We ran r²SCAN+rVV10 on Sr3Ga2P4 (C2/c) and found that its formation energy per atom is -1.1 eV per atom.
When G-phase Nb6Ni16Si7 is calculated with DFT-r2SCAN, the formation energy per atom is -0.6 eV per atom.
We ran DFT-HSE06 on holmium aluminate (HoAlO3) (Pnma) and found that its formation energy per atom is -3.5 eV per atom.
We ran r²SCAN+rVV10 on Na3HgBi (P21/m) and found that its formation energy per atom is -0.4 eV per atom.
We ran r²SCAN+rVV10 on HfNbSn (I4/mmm) and found that its formation energy per atom is -0.4 eV per atom.
When Ti2Ir6B (Fm-3m) is calculated with DFT-r2SCAN, the formation energy per atom is -0.8 eV per atom.
We ran DFT-HSE06 on La2ZnO4 (P42/ncm) and found that its formation energy per atom is -2.9 eV per atom.
We ran r²SCAN+rVV10 on Sr2GeSe4 (Ama2) and found that its formation energy per atom is -1.5 eV per atom.
We ran DFT-r2SCAN on Y6C3Te2 (C2/m) and found that its formation energy per atom is -0.9 eV per atom.
When CdZnSeS (R3m) is calculated with r²SCAN+rVV10, the formation energy per atom is -0.8 eV per atom.
We ran r²SCAN+rVV10 on KIn2Sn3 (P-3m1) and found that its formation energy per atom is -0.1 eV per atom.
We ran DFT-r2SCAN on IrCu3 (Pnma) and found that its formation energy per atom is 0.0 eV per atom.